* HfFeSn (F-43m): DFT-r2SCAN formation energy -0.14 eV/atom
* Sc<sub>2</sub>Br<sub>5</sub>Cl (Cm, #8): r²SCAN+D4 formation energy -2.05 eV/atom
* SrMgPd (P4/nmm): DFT-r2SCAN formation energy -0.53 eV/atom
* Zn4In3N5F2 (I-4m2): r²SCAN+rVV10 formation energy -0.63 eV/atom
* Cd2P2Se6 (P-31m): rev-vdW-DF2 formation energy -0.28 eV/atom
* NaLiTeO<sub>4</sub> (Pmc2<sub>1</sub>, #26): DFT-r2SCAN formation energy -1.58 eV/atom
* Zn<sub>2</sub>Se<sub>4</sub>O<sub>9</sub> (P-1, #2): DFT-r2SCAN formation energy -0.94 eV/atom
* Na<sub>2</sub>CuSbSe<sub>3</sub> (P2<sub>1</sub>3, #198): r²SCAN+rVV10 formation energy -0.69 eV/atom